Formula & Space group & Case & Functional & Result \\
\hline
PtS & P42/mmc & under biaxial strain of -3% in the (100) plane & DFT-PBEsol & E(ε) − E(0) 34.98 meV/atom; average in-plane stress (σ_xx + σ_yy)/2 (tensile > 0) -10.33 GPa \\
rhombohedral GeTe & - & +1.5% shear deformation between [0001] and [1-100] & optB88-vdW & E(ε) − E(0) 0.471 meV/atom; τ_shear 0.333 GPa \\
Ca3SiO & Imma & -2.4% [010] uniaxial strain & DFT-r2SCAN & E(ε) − E(0) 4.991 meV/atom; uniaxial tensile stress (negative in compression) -3.281 GPa \\
CuSi2P3 & Imm2 & under biaxial strain of -3% in the (100) plane & PET-OMAD-S (machine-learned potential) & E(ε) − E(0) 16.91 meV/atom; average in-plane stress (σ_xx + σ_yy)/2 (tensile > 0) -5.221 GPa \\
Sr2ScO3Cl & P4/nmm & -3% [110] uniaxial strain & SevenNet-l3i5+D3(BJ) (machine-learned potential) & E(ε) − E(0) 7.370 meV/atom; uniaxial tensile stress (negative in compression) -4.745 GPa \\
ordered Ba0.5Sr0.5Te & R-3m & +3% [11-20] uniaxial strain, lateral dimensions fixed & MACE-MPA-0 (machine-learned potential) & E(ε) − E(0) 6.092 meV/atom; uniaxial tensile stress (negative in compression) 1.551 GPa \\
α-PbO2-type GeO2 & Pbcn & -0.75% biaxial strain in the (001) plane & rigid-ion Morse (force field) & E(ε) − E(0) 1.550 meV/atom; average in-plane stress (σ_xx + σ_yy)/2 (tensile > 0) -3.602 GPa \\
4H-SiC & - & +2.4% [11-20] uniaxial strain & MEAM (force field) & E(ε) − E(0) 6.587 meV/atom; uniaxial tensile stress (negative in compression) 8.457 GPa \\